Calculated properties

Calculations on Al-O bond scission in Al(OH)₂(H₂O)-OSi(OH)₃ (Al silicate cluster model) by aqueous HF in the presence of H₃O⁺ (3 extra explicit H2O, [preassociated etchant] = 1 M, via initial coordination of the entering group to the metal) with ωB97M-V/SMD//B3LYP-D4 (remark: this method missed its lab check; includes the metal's uptake of water; the metal may hold too few waters; forms with a further bridge, which can be much lower, were left out) yield a Gibbs energy change ΔG for forming the prereaction complex from the separated reactants at 25 °C of -39.2 kJ mol⁻¹, a free energy of TS1 (Al–F formation with H transfer) relative to the isolated reactants at 25 °C of -13.4 kJ mol⁻¹, a Gibbs free energy of the first intermediate (bond intact, new non-water ligand on the metal) relative to the separated reactants at 25 °C of -102.8 kJ mol⁻¹, a ΔG(separated reactants → TS2) at 25 °C with 2 H transfers in TS2 of -60.3 kJ mol⁻¹, a Gibbs free energy change at 25 °C from the separated reactants to the second intermediate, with the bond intact and a new non-water ligand on the metal center of -69.3 kJ mol⁻¹ and a G(TS3, Al-O breaking) − ΣG(isolated reactants) at 25 °C of -26.2 kJ mol⁻¹.
Calculations on the reaction N-H* + MoCl5 → N-MoCl4* + HCl at a full inhibitor layer of benzotriazole (bound by benzotriazole + NH2* → C6H4N3* + NH3; 3.4 per nm²), less one molecule per cell, on amorphous Si₃N₄ with surface densities of 4.3 NH₂ and 4.3 NH per nm² (in-plane cell area 1.16 nm², pressure of the gas 10 Pa) with transition-state theory on optB88-vdW//r2SCAN+rVV10 (remark: not checked against measurements; from a constrained structure, not a true saddle; its edge-sharing tetrahedra may be unusually reactive; one patch of a glass that a learned potential made; the products lie above the transition state; the slab has a lower form; with estimated vibrations) yield a log10 of the site-normalised net rate (s⁻¹) at 250 °C, parallel reactions not considered of 4.1, a log10 of the site-normalised net rate (s⁻¹) at 400 °C, parallel reactions not considered of 3.9 and a log10 of the site-normalised net rate (s⁻¹) at 550 °C, parallel reactions not considered of 3.3.
Calculations on gaseous Zn(OH)(acac) (name: (acetylacetonato)(hydroxo)zinc) with ωB97M-V//ωB97X-D3(BJ) yield a cation relaxation energy (E_relaxed − E_neutral geometry) of -0.39 eV.
With r2SCAN-D4//ωB97X-D3(BJ), we obtain for the gas-phase dissociative electron attachment e⁻ + GeH2Ph → GeH2 + Ph⁻ (remark: not checked against measurements) a minimum energy thermochemically required for the reaction at 0 K of 1.82 eV.
Calculations on the reaction S₃(g) + e⁻ → S₂⁺(g) + S(g) + 2e⁻ (parent molecule: trisulfur) with B2GP-PLYP-D3(BJ)//ωB97X-D3(BJ) (remark: not checked against measurements) yield a minimum energy thermochemically required for the reaction at 0 K of 11.87 eV.
Calculations on Si-O bond breaking by H2O in the water-solvated Si(OH)₃-OSi(OH)₃ cluster model of SiO₂ (2 additional explicit water molecules, pure water, associative mechanism) with B3LYP-D4/C-PCM (remark: this method missed its lab check) yield a rise in G at 25 °C evaluated between the same two points as the ωB97M-V barrier of 93.0 kJ mol⁻¹.
Calculations on hexagonal dinickel silicide (r²SCAN geometry) with PBEsol (remark: the lattice has imaginary phonons at 295 K in one or more functionals) yield a Sharvin conductance per unit area through the (0001) plane of 0.843 ×10¹⁵ S/m², a Sharvin conductance per unit area through the (101̄0) plane of 0.993 ×10¹⁵ S/m², a Sharvin conductance per unit area through the (112̄0) plane of 0.978 ×10¹⁵ S/m² and a Sharvin conductance per unit area through the (101̄1) plane of 0.937 ×10¹⁵ S/m².
With r2SCAN, we obtain for an O atom (bonded to 1 In and 2 Ga; 3.51 Å from the defect) at interstitial H (charge -1; as a hydroxyl; nearest metals Ga at 2.4 Å, Zn at 2.5 Å, Ga at 3.1 Å, Ga at 3.6 Å and Zn at 3.6 Å) in amorphous InGaZnO4 of low density (5.24 g/cm³) (remark: not checked against measurements; a learned potential made the glass; it may ionize in a larger cell; metals trap two of the electrons, and in HSE06 such forms are almost never as stable as charge +1; includes a lasting rearrangement of the glass; without the cell's charged background, about 0.2 eV higher per unit of positive charge; with the core hole its sign may differ) an initial-state chemical shift of the O 1s binding energy from its mean in the defect-free film of -0.42 eV and an O 1s binding energy shift in the initial-state approximation, relative to the same atom without the defect of -0.03 eV.
Calculations on gaseous CF2ClI (name: chlorodifluoroiodomethane) with binary-encounter-Bethe (BEB) theory on Hartree-Fock orbitals with an ωB97M-V threshold (remark: not checked against measurements) yield a total cross section for ionization by electron impact at 100 eV of 10.4 Å², a total cross section for ionization by electron impact at 200 eV of 8.47 Å², a total cross section for ionization by electron impact at 500 eV of 5.10 Å² and a total cross section for ionization by electron impact at 1000 eV of 3.13 Å².
With PBE0-D3(BJ)//ωB97X-D3(BJ), we obtain for the ionizing electron collision that splits a free VCl molecule to give Cl + V⁺ + 2e (remark: not checked against measurements) a minimum energy thermochemically required for the reaction at 0 K of 11.04 eV.
Calculations on the gas-phase DEA channel Bi(SH)₃ + e⁻ → Bi(SH)₂⁻ + SH with CCSD(T)//ωB97X-D3(BJ) (remark: not checked against measurements) yield a minimum energy thermochemically required for the reaction at 0 K of 0.25 eV.
With HSE06, we obtain for N on O's site in rutile GeO2 [P42/mnm] (neutral, 1 unpaired electron) a N–Ge interatomic distance (2 closest Ge neighbours) of 1.92 Å, a N–Ge bond-stretching stiffness for each of the 2 Ge atoms closest to N of 11.5 eV/Å², a separation between nitrogen and its 3rd closest neighbouring germanium atom of 1.93 Å and a N–Ge bond-stretching force constant k (3rd closest Ge atom) of 9.9 eV/Å².